DFT results

diamond cubic Si (Fd-3m, no. 227), Hf interstitial defect, charge +2, spin 1, about C3v symmetry, nucleus: Si with 4 Si at 2.35 to 2.36 Å, 4.53 Å from the atom with the most spin, mean of 6 alike
functional: HSE06
remark: the ground state is unsure
N↑ − N↓ in the atom's Voronoi cell: 0.010 electrons
l = 0 projected spin population in the atom's PAW sphere: 0.002 electrons
atomic d spin population ρ_d (PAW sphere): 0.001 electrons